Ga1 In1 Mg1 O4 [#160], (0001) plane strained biaxially by +0.8%
functional: revTPSS
atomic volume: 11.9 Å3/atom

YCuPbS3 [P21/m]
functional: DD-PBE0+SOC
computed band gap: 1.95 eV

Ca1 Na1 Nb1 O6 Pb1 [#216], in the unit cell of NaSrPbNbO₆
functional: HSE06 hybrid DFT
remark: doubtful
m_h* (harmonic average over directions): 1.420 m_0

Hf3 N6 Sc2 Y1 [#12], (010) plane strained biaxially by +1%
functional: DFT (PBEsol)
atomic volume: 11.9 Å3/atom

Al1 Mo1 Nb2 [#131]
functional: DFT-LDA
electronic DOS in a window of about ±0.4 eV centered on the Fermi energy: 0.804 states/eV per atom

Co3 Ga6 Ni2 Rh1 [#139]
functional: HISS
electronic DOS in a window of about ±0.4 eV centered on the Fermi energy: 0.204 states/eV per atom
spin polarization P close to the Fermi level: -2.08 %
largest local magnetic moment (spin contribution): 1.724 μ_B

Li2SrGeSe4 [I-42m], at 1 GPa
functional: DFT-LDA
atomic volume: 22.1 Å3/atom

In1 Ru4 Zr5 [#123]
functional: r2SCAN meta-GGA
computed band gap: 0.00 eV

Mg1 Ni1 Rh6 [#12]
functional: r2SCAN meta-GGA
total magnetic moment per atom: 0.22 μB/atom

Fe1 Ge1 Mn1 [#194], pressurized to 9 GPa
functional: r2SCAN meta-GGA
electronic DOS in a window of about ±0.2 eV centered on the Fermi energy: 1.066 states/eV per atom
spin polarization P close to the Fermi level: -68.92 %
largest local magnetic moment (spin contribution): 3.370 μ_B

In3BN2P2 [P3m1]
functional: MS1
electronic DOS in a window of about ±0.2 eV centered on the Fermi energy: 0.085 states/eV per atom

Ag2 Al1 Br6 Na1 [#225]
functional: PET-MAD-S 1.6 (machine-learned potential)
remark: without LO-TO splitting
highest-frequency Γ mode without LO–TO splitting: 300 cm-1

ordered AlAs₀.₈Sb₀.₂ [#82]
functional: GFN1-xTB (tight binding)
C44: 36.06 GPa
Poisson's ratio (Voigt–Reuss–Hill average): 0.331
empirical-model Hv: 3.924 GPa
polycrystalline longitudinal sound velocity: 4.985 km/s
transverse sound velocity v_t of the polycrystalline aggregate: 2.507 km/s
elastic Debye temperature θ_D: 297.2 K

C6FI2N3O6 [C2], at 2 GPa
functional: optB88-vdW
atomic volume: 14.3 Å3/atom

Mo2 Se8 Ti1 W1 [#156], uniaxial strain ∥ [11-20]: +2.4%
functional: DFT-LDA
electronic DOS in a window of about ±0.4 eV centered on the Fermi energy: 0.167 states/eV per atom

Ba1 Mo2 O11 Se2 [#36], +2.25% biaxial strain in (010), no Poisson relaxation
functional: PET-MAD-S 1.6 (machine-learned potential)
strain energy E_s: 7.190 meV atom⁻¹
direction-averaged in-plane stress σ_ip (positive for tension): 3.176 GPa

Se2 Si1 [#164]
functional: B1WC
computed band gap: 1.19 eV
lab value: Se2 Si1 (phase not stated): band gap = 2.4 eV

chalcopyrite-type CuPN₂, (100) plane strained biaxially by -0.8%
functional: r2SCAN meta-GGA
strain energy E_s: 1.483 meV atom⁻¹
direction-averaged in-plane stress σ_ip (positive for tension): -2.820 GPa

LaZnGe [P63/mmc]
functional: HSE06 hybrid DFT
computed band gap: 0.00 eV

Rh5Cu2 [Immm], +1.2% uniaxial strain along [001]
functional: PET-OMAD-S (machine-learned potential)
atomic volume: 13.0 Å3/atom

Cd5 Mg3 S7 Te1 [#8]
functional: r2SCAN meta-GGA
ΔE_f: -1.06 eV atom⁻¹

Ca2 O1 S1 [#122]
functional: HSE06 hybrid DFT
computed direct gap E_g,dir: 4.472 eV

S6 Se4 Sn3 V2 [#156], [11-20] axis strained by +3%, remaining dimensions unchanged
functional: rev-vdW-DF2
spin polarization P close to the Fermi level: 69.04 %
largest local magnetic moment (spin contribution): 1.249 μ_B
strain energy E_s: 5.884 meV atom⁻¹
σ (uniaxial, tension positive): 2.775 GPa

UPd5Al2 [I4/mmm], +0.75% biaxial strain in the (110) plane
functional: PBEsol+SOC
electronic DOS in a window of about ±0.2 eV centered on the Fermi energy: 1.059 states/eV per atom
largest local magnetic moment (spin contribution): 1.627 μ_B
largest orbital moment magnitude on any atom: 2.907 μ_B